First-principles data

a photodiode's simulation (drift-diffusion, with HSE06's gap and AMSET on r2SCAN's bands) gives quartz-type BAsO4 [P3121] an efficiency-bandwidth product of 0.00 GHz and a QE at 193 nm of 0.00 %.
a photodiode's simulation (drift-diffusion, with HSE06's gap and AMSET on r2SCAN+U's bands) gives tetragonal SrCu2O2 [I4_1/amd] an efficiency-bandwidth product of 0.00 GHz and a QE at 670 nm of 0.00 %.
a photodiode's simulation (drift-diffusion, with HSE06's gap and AMSET on r2SCAN's bands) predicts that cubic CaIn2O4 [Fd-3m] has an efficiency-bandwidth product of 0.00 GHz and a QE at 355 nm of 0.00 %.
a photodiode's simulation (drift-diffusion, with HSE06's gap and AMSET on r2SCAN's bands) predicts that orthorhombic SrZrO3 [Pnma] has an efficiency-bandwidth product of 0.00 GHz and a QE at 248 nm of 0.00 %.
a photodiode's simulation (drift-diffusion, with HSE06's gap and carriers and r2SCAN's spectrum) predicts that tetragonal Ag2BeGeSe4 [I-4] has an efficiency-bandwidth product of 0.00 GHz.
a photodiode's simulation (drift-diffusion, with HSE06's gap and AMSET on r2SCAN's bands) gives monoclinic As2P3Se9 [P2_1/c] an efficiency-bandwidth product of 0.00 GHz.
a photodiode's simulation (drift-diffusion, with HSE06's gap and carriers and r2SCAN+rVV10's spectrum) predicts that tetragonal SrLa2Te4 [I-42d] has an efficiency-bandwidth product of 0.00 GHz and a QE at 850 nm of 0.00 %.
a photodiode's simulation (drift-diffusion, with HSE06's gap and AMSET on r2SCAN's bands) gives monoclinic Na2GeS3 [P2_1/c] an efficiency-bandwidth product of 0.00 GHz and a QE at 355 nm of 0.00 %.
a photodiode's simulation (drift-diffusion, with HSE06's gap and carriers and r2SCAN's spectrum) gives tetragonal Ag2ZnSnS4 [I-42m] an efficiency-bandwidth product of 0.00 GHz and a QE at 980 nm of 0.00 %.
a photodiode's simulation (drift-diffusion, with HSE06's gap and AMSET on r2SCAN's bands) predicts that ZnAlON [Pmc21] has an efficiency-bandwidth product of 0.00 GHz and a QE at 355 nm of 0.00 %.
a photodiode's simulation (drift-diffusion, with HSE06's gap and carriers and r2SCAN+rVV10's spectrum) predicts that hexagonal K4Au6S5 [P-62c] has an efficiency-bandwidth product of 0.00 GHz and a QE at 850 nm of 0.00 %.
a photodiode's simulation (drift-diffusion, with HSE06's gap and AMSET on r2SCAN's bands) predicts that Sb4(P2Se6)3 [P21/c] has an efficiency-bandwidth product of 0.00 GHz.
a photodiode's simulation (drift-diffusion, with HSE06's gap and carriers and r2SCAN's spectrum) predicts that Tl2CeAg2S4 [C2/m] has an efficiency-bandwidth product of 0.00 GHz and a QE at 850 nm of 0.00 %.
a photodiode's simulation (drift-diffusion, with HSE06's gap and carriers and r2SCAN+rVV10's spectrum) gives orthorhombic BaYAgSe3 [Cmcm] an efficiency-bandwidth product of 0.00 GHz and a QE at 850 nm of 0.00 %.
a photodiode's simulation (drift-diffusion, with HSE06's gap and AMSET on r2SCAN's bands) predicts that tetragonal Cs2SbBr5 [I4mm] has an efficiency-bandwidth product of 0.00 GHz and a QE at 355 nm of 0.00 %.
a photodiode's simulation (drift-diffusion, with HSE06's gap and carriers and r2SCAN+rVV10's spectrum) predicts that cubic GaP has an efficiency-bandwidth product of 0.00 GHz.
a photodiode's simulation (drift-diffusion, with HSE06's gap and AMSET on r2SCAN's bands) predicts that wurtzite-derived Zn3MoN4 has an efficiency-bandwidth product of 0.00 GHz and a QE at 355 nm of 0.00 %.
a photodiode's simulation (drift-diffusion, with HSE06's gap and AMSET on r2SCAN's bands) predicts that orthorhombic CsPbBr3 [Pnma] has an efficiency-bandwidth product of 0.00 GHz and a QE at 670 nm of 0.00 %.
a photodiode's simulation (drift-diffusion, with HSE06's gap and AMSET on r2SCAN's bands) gives orthorhombic TlCuThSe3 [Cmcm] an efficiency-bandwidth product of 0.00 GHz.
a photodiode's simulation (drift-diffusion, with HSE06's gap and AMSET on r2SCAN's bands) gives BaSiO3 [P212121] an efficiency-bandwidth product of 0.00 GHz and a QE at 193 nm of 0.00 %.
a photodiode's simulation (drift-diffusion, with HSE06's gap and AMSET on r2SCAN's bands) gives orthorhombic Y3AlO6 [Cmc2_1] an efficiency-bandwidth product of 0.00 GHz and a QE at 213 nm of 0.00 %.
a photodiode's simulation (drift-diffusion, with HSE06's gap and AMSET on r2SCAN's bands) gives monoclinic Mg2CdSe3 [Cc] an efficiency-bandwidth product of 0.00 GHz and a QE at 470 nm of 0.00 %.
a photodiode's simulation (drift-diffusion, with HSE06's gap and carriers and r2SCAN+rVV10's spectrum) predicts that triclinic BaSbSe2F [P-1] has an efficiency-bandwidth product of 0.00 GHz.
a photodiode's simulation (drift-diffusion, with HSE06's gap and AMSET on r2SCAN's bands) predicts that tetragonal Sb2O(SO4)2 [P4_12_12] has an efficiency-bandwidth product of 0.00 GHz and a QE at 248 nm of 0.00 %.